First-principles data

Formula; System; Functional; Remark; Result
amorphous HfO2 with 6.7 OH per nm²; "reaction O-H* + HfI4 → O-HfI3* + HI at a full inhibitor layer of aniline (bound by aniline + OH* → C6H6N* + H2O; 4.2 per nm²), less one molecule per cell,, 1.19 nm² cell, gas at 10 Pa"; transition-state theory on ωB97M-V//r2SCAN+rVV10; "not checked against measurements; one patch of a glass that a learned potential made; with estimated vibrations"; "log10 of the site-normalised net rate (s⁻¹) at 150 °C, parallel reactions not considered 1.1; log10 of the site-normalised net rate (s⁻¹) at 250 °C, parallel reactions not considered 0.5; log10 of the site-normalised net rate (s⁻¹) at 350 °C, parallel reactions not considered 0.1"
W(110) (clean surface); "reaction SiH(NMe2)3 → Si(NMe2)3* + H* (SiH(NMe2)3 = tris(dimethylamino)silane) at a full inhibitor layer of (dimethylamino)trimethylsilane (bound by SiMe3(NMe2) → SiC5H14N* + ½ H2; 2.0 per nm²), less one molecule per cell,, 1.48 nm² supercell, gas pressure 10 Pa"; transition-state theory on optB88-vdW//r2SCAN+rVV10; "not checked against measurements; from a constrained structure, not a true saddle; with estimated vibrations"; "log10 of the site-normalised net rate (s⁻¹) at 150 °C, parallel reactions not considered 4.3; log10 of the site-normalised net rate (s⁻¹) at 250 °C, parallel reactions not considered 4.3; log10 of the site-normalised net rate (s⁻¹) at 350 °C, parallel reactions not considered 4.2"
bare TiN(100); "reaction WF6 → WF5* + F* at a full inhibitor layer of acetic acid (bound by AcOH → C2H3O2* + ½ H2; 5.6 per nm²), 1.78 nm² cell, gas at 10 Pa"; transition-state theory on rev-vdW-DF2//r2SCAN+rVV10; "not checked against measurements; from a constrained structure, not a true saddle; its electronic state is in doubt; other bonds change too; the adsorbed precursor is ionized, so this holds only at about one per cell; the inhibitors move aside, over an unknown barrier; the product can fall back, so it assumes a further step that takes 1 s; with estimated vibrations"; "log10 of the site-normalised net rate (s⁻¹) at 250 °C, parallel reactions not considered -9.5; log10 of the site-normalised net rate (s⁻¹) at 400 °C, parallel reactions not considered -10.2; log10 of the site-normalised net rate (s⁻¹) at 550 °C, parallel reactions not considered -10.7"
bare Cu(111); "reaction MoCl5 → MoCl4* + Cl* at a full inhibitor layer of butylphosphonic acid (bound by BuPO3H2 → PC4H10O3* + ½ H2; 5.4 per nm²), 1.48 nm² cell, gas at 10 Pa"; transition-state theory on r2SCAN+rVV10; "not checked against measurements; a higher saddle may lie on the way; a lower path may exist; from a constrained structure, not a true saddle; the adsorbed precursor is ionized, so this holds only at about one per cell; the inhibitors move aside, over an unknown barrier; the product can fall back, so it assumes a further step that takes 1 s; the top may be a constrained point on the way into the layer; with estimated vibrations"; "log10 of the site-normalised net rate (s⁻¹) at 250 °C, parallel reactions not considered -24.3; log10 of the site-normalised net rate (s⁻¹) at 400 °C, parallel reactions not considered -21.9; log10 of the site-normalised net rate (s⁻¹) at 550 °C, parallel reactions not considered -20.3"
a-Si3N4 surface bearing 4.3 NH2 groups and 4.3 NH groups per nm²; "reaction N-H* + HfCl4 → N-HfCl3* + HCl at a full inhibitor layer of butanal (bound by butanal → C4H8O*; 0.9 per nm²), 1.16 nm² supercell, gas pressure 10 Pa"; transition-state theory on rev-vdW-DF2//r2SCAN+rVV10; "not checked against measurements; from a constrained structure, not a true saddle; its edge-sharing tetrahedra may be unusually reactive; one patch of a glass that a learned potential made; the slab has a lower form; with estimated vibrations"; "log10 of the site-normalised net rate (s⁻¹) at 150 °C, parallel reactions not considered 4.0; log10 of the site-normalised net rate (s⁻¹) at 250 °C, parallel reactions not considered 4.1; log10 of the site-normalised net rate (s⁻¹) at 350 °C, parallel reactions not considered 4.1"
Ru(0001) (clean surface); "reaction Hf(NEtMe)4 → Hf(NEtMe)3* + NEtMe* (Hf(NEtMe)4 = tetrakis(ethylmethylamido)hafnium) at a full inhibitor layer of ethanol (bound by EtOH → C2H5O* + ½ H2; 5.7 per nm²), less one molecule per cell,, 1.57 nm² supercell, gas pressure 10 Pa"; transition-state theory on rev-vdW-DF2//r2SCAN+rVV10; "not checked against measurements; a product has no bond to the surface, and might desorb; from a constrained structure, not a true saddle; includes a rearrangement of the surface; the inhibitors move aside, over an unknown barrier; the product can fall back, so it assumes a further step that takes 1 s; with estimated vibrations"; "log10 of the site-normalised net rate (s⁻¹) at 150 °C, parallel reactions not considered -13.2; log10 of the site-normalised net rate (s⁻¹) at 250 °C, parallel reactions not considered -12.0; log10 of the site-normalised net rate (s⁻¹) at 350 °C, parallel reactions not considered -11.5"
methylated a-SiO2 (SiOCH model) with 2.8 Si-CH3 and 1.4 OH per nm²; "reaction O-H* + Ru(EtCp)2 → O-Ru(EtCp)* + EtCpH (Ru(EtCp)2 = bis(ethylcyclopentadienyl)ruthenium) at a full inhibitor layer of (dimethylamino)dimethyl(octyl)silane (bound by SiMe2(nOct)(NMe2) + H* → SiC10H23* + C2H7N; 0.7 per nm²), 1.45 nm² supercell, gas pressure 10 Pa"; transition-state theory on HSE06-D3(BJ)//r2SCAN+rVV10; "not checked against measurements; one patch of a glass that a learned potential made; the slab may have a lower form; with estimated vibrations"; "log10 of the site-normalised net rate (s⁻¹) at 150 °C, parallel reactions not considered -26.1; log10 of the site-normalised net rate (s⁻¹) at 250 °C, parallel reactions not considered -20.3; log10 of the site-normalised net rate (s⁻¹) at 350 °C, parallel reactions not considered -16.4"
p(2×2) asymmetric-dimer structure of clean Si(100); reaction B2H6 → B2H5* + H*, 1.18 nm² supercell, gas pressure 10 Pa; transition-state theory on optB88-vdW//r2SCAN+rVV10; "r2SCAN+rVV10 missed its lab check on sticking probabilities; a by-product's leaving isn't counted; a lower path may exist; other bonds change too; the product can fall back, so it assumes a further step that takes 1 s"; "log10 of the site-normalised net rate (s⁻¹) at 150 °C, parallel reactions not considered 4.4; log10 of the site-normalised net rate (s⁻¹) at 250 °C, parallel reactions not considered 3.7; log10 of the site-normalised net rate (s⁻¹) at 350 °C, parallel reactions not considered 1.6; log10 of the site-normalised net rate (s⁻¹) at 450 °C, parallel reactions not considered -0.2"
a-Al2O3 with an OH site density of 7.2 sites/nm²; "reaction C5H15N2OSi* + H* → C5H16N2OSi at a full inhibitor layer of tris(dimethylamino)(methyl)silane (bound by SiMe(NMe2)3 + H* → SiC5H15N2* + C2H7N; 1.8 per nm²), slab cell with a surface area of 1.11 nm²"; transition-state theory on HSE06-D3(BJ)//r2SCAN+rVV10; "r2SCAN+rVV10 missed its lab check on layers' densities and losses; one patch of a glass that a learned potential made; the slab has a lower form"; "log10 of the site-normalised net rate (s⁻¹) at 150 °C, parallel reactions not considered -3.1; log10 of the site-normalised net rate (s⁻¹) at 250 °C, parallel reactions not considered 1.4; log10 of the site-normalised net rate (s⁻¹) at 350 °C, parallel reactions not considered 4.4; log10 of the site-normalised net rate (s⁻¹) at 450 °C, parallel reactions not considered 6.5"
Mo(110) (clean surface); "reaction Hf(OiPr)4 → C12H27HfO4* + H* (by C-H scission; Hf(OiPr)4 = tetraisopropoxohafnium), 1.54 nm² supercell, gas pressure 10 Pa"; transition-state theory on r2SCAN+rVV10; "this method missed its lab check on sticking probabilities; with estimated vibrations"; "log10 of the site-normalised net rate (s⁻¹) at 150 °C, parallel reactions not considered 4.1; log10 of the site-normalised net rate (s⁻¹) at 250 °C, parallel reactions not considered 4.1; log10 of the site-normalised net rate (s⁻¹) at 350 °C, parallel reactions not considered 4.0; log10 of the site-normalised net rate (s⁻¹) at 450 °C, parallel reactions not considered 4.0"
hydroxylated monoclinic ZrO2(-111), with 4.5 bridging OH per nm²; "reaction [C4H10O3P]H* + MoO2Cl2 → [C4H10O3P]MoO2Cl* + HCl at a full inhibitor layer of butylphosphonic acid (bound by BuPO3H2 + OH* → PC4H10O3* + H2O; 4.5 per nm²), 1.33 nm² cell, gas at 10 Pa"; transition-state theory on ωB97M-V//r2SCAN+rVV10; "not checked against measurements; a chelated product may be lower; an unconfirmed saddle; the reference layer relaxed to a lower form; the separated products may be too high; with estimated vibrations"; "log10 of the site-normalised net rate (s⁻¹) at 250 °C, parallel reactions not considered -2.3; log10 of the site-normalised net rate (s⁻¹) at 400 °C, parallel reactions not considered -1.8; log10 of the site-normalised net rate (s⁻¹) at 550 °C, parallel reactions not considered -1.5"